Calculated properties

crystal  space group  case  method  remark  result
pristine NiAl(110)  -  surface Al atom (bonded to 6 Ni and 3 Al, and to O of the adsorbate; 0.1 Å above the adsorbate-free surface's top heavy atom; one of 3 alike) beside reacted O3 (split into 3 × O (on Al and Ni)), coverage 1.08 per nm²  r2SCAN on r2SCAN+rVV10 geometries  other products may be lower  atoms-in-molecules (AIM) charge on Al in the ground state 1.89 e; Al Bader charge (core-hole state, incl. hole charge) 0.76 e
AlN  -  gallium on the aluminum site paired with hydrogen at an interstitial site, charge -1, atom: Al with 1 H at 1.75 Å and 4 N at 1.91 to 1.98 Å, 1.7 Å from the defect  r²SCAN  -  QTAIM atomic charge of Al in the ground state 2.42 e; change in Al Bader charge relative to the perfect crystal 0.01 e
one Al atom on substrate-free monolayer 1H-MoTe2 with an isolated O_Te point defect in the top Te sublayer  -  where it lands from above  r2SCAN+rVV10  -  Bader effective charge of Al, positive for electron loss 0.95 e; m_Hirshfeld(Al) 0.01 μ_B; total magnetic moment 1 μ_B; nearest-neighbour Al–O distance 1.82 angstrom
Al_i in amorphous MgSiO3  -  charge 0, mean over cells' lowest sites  r²SCAN  a learned potential made the glass; charge or spin leaves the guest in some cells  Bader effective charge of Al, positive for electron loss 2.59 e; total magnetic moment 1 μ_B
unpassivated silicon (100) in the p(2×2) tilted-dimer structure  -  Al atom (bonded to C and 2 Cl, and to Si of the surface) of intact adsorbed AlMeCl2, coverage 0.85 per nm²  r2SCAN on r2SCAN+rVV10 geometries  at best metastable, as a reacted form is lower  atoms-in-molecules (AIM) charge on Al in the ground state 2.16 e; Al Bader charge (core-hole state, incl. hole charge) 1.44 e; ΔN_Bader of the adsorbate (core-hole state minus ground state, overestimates charge transfer) 1.17
Ti3SiC2  P63/mmc  Al migration by the interstitial mechanism  r²SCAN  -  q_Bader(Al) at the transition state 0.95 e; Al magnetic moment at the saddle point 0.0 μ_B; relaxation volume ΔV_rel at the transition state 12.9 Å3; closest Al-Si contact in the saddle-point configuration 2.37 angstrom; closest Al-Ti contact in the saddle-point configuration 2.67 angstrom
an extra Al atom in amorphous SiO2 with one OH group to six Si  -  charge +2, mean over cells' lowest sites  r²SCAN  the glass is a bond-switching model  Bader effective charge of Al, positive for electron loss 2.13 e; total magnetic moment 1 μ_B
pristine (0001) facet of α-phase Al2O3  -  Al atom (in C4H10AlO; bonded to O and C, and to 3 O of the surface) of reacted AlMe2(OiPr) (split into C4H10AlO (on Al and O) and CH3 (on Al)), coverage 0.73 per nm²  r2SCAN on r2SCAN+rVV10 geometries  other products may be lower  atoms-in-molecules (AIM) charge on Al in the ground state 2.47 e; Al Bader charge (core-hole state, incl. hole charge) 2.73 e; ΔN_Bader of the adsorbate (core-hole state minus ground state, overestimates charge transfer) 0.31
uncovered (0001) face of ruthenium  -  Al atom (in CH3Al; bonded to C, and to 3 Ru of the surface) of reacted AlMe2Cl (split into CH3Al (on Ru), CH3 (on Ru) and Cl (on Ru)), coverage 0.99 per nm²  r2SCAN on r2SCAN+rVV10 geometries  other products may be lower  atoms-in-molecules (AIM) charge on Al in the ground state 1.77 e; Al Bader charge (core-hole state, incl. hole charge) 0.79 e; ΔN_Bader of the adsorbate (core-hole state minus ground state, overestimates charge transfer) 1.82
anatase O2Ti  -  aluminum on the titanium site paired with an oxygen vacancy defect, charge +1, atom: Al with 5 O at 1.77 to 1.86 Å, part of the defect  r²SCAN  HSE06 may give another structure  QTAIM atomic charge of Al in the ground state 2.50 e
Al_i in amorphous Ga2O3  -  charge +1, mean over cells  r²SCAN  a learned potential made the glass; charge or spin leaves the guest in some cells  Bader charge of Al at the transition state of migration 2.56 e; M_tot at the migration TS 0 μ_B; distance from Al to its nearest atom at the transition state of migration 1.79 angstrom; strain energy of the glass at the transition state of migration 7.76 eV
pristine RuAl(110)  -  Al atom (bonded to 3 C, and to 2 Ru and Al of the surface) of intact adsorbed AlEt3, coverage 1.00 per nm²  r2SCAN on r2SCAN+rVV10 geometries  -  atoms-in-molecules (AIM) charge on Al in the ground state 2.15 e; Al Bader charge (core-hole state, incl. hole charge) 1.46 e; ΔN_Bader of the adsorbate (core-hole state minus ground state, overestimates charge transfer) 1.34
additional Al atom in BPSG containing three B and two P atoms for every 14 Si atoms  -  charge +2, mean over cells' lowest sites  r²SCAN  the glass is a bond-switching model; an electronic state is unsure; charge or spin leaves the guest in some cells  Bader effective charge of Al, positive for electron loss 2.60 e; total magnetic moment 1 μ_B
MoP  P-6m2  aluminum diffusing by the vacancy mechanism, on P's site, paired with a vacancy of P  r²SCAN  -  Q_Bader(Al), lowest-energy state 1.58 e; local magnetic moment on Al in the most stable configuration 0.0 μ_B; ground-state relaxation volume -2.4 Å3; shortest Al-Mo distance in the lowest-energy state 2.54 angstrom; shortest Al-P distance in the lowest-energy state 3.13 angstrom
uncovered (111) face of copper  -  Al atom (bonded to Cl, and to 3 Cu of the surface) of intact adsorbed AlCl, coverage 1.14 per nm²  r2SCAN on r2SCAN+rVV10 geometries  -  atoms-in-molecules (AIM) charge on Al in the ground state 1.69 e; Al Bader charge (core-hole state, incl. hole charge) 0.78 e; ΔN_Bader of the adsorbate (core-hole state minus ground state, overestimates charge transfer) 1.79
NiSi  Pnma  Al migration by the interstitial mechanism, axes b < a < c  r²SCAN  -  q_Bader(Al) at the transition state 2.11 e; Al magnetic moment at the saddle point 0.0 μ_B; relaxation volume ΔV_rel at the transition state 20.4 Å3; closest Al-Ni contact in the saddle-point configuration 2.21 angstrom; closest Al-Si contact in the saddle-point configuration 2.36 angstrom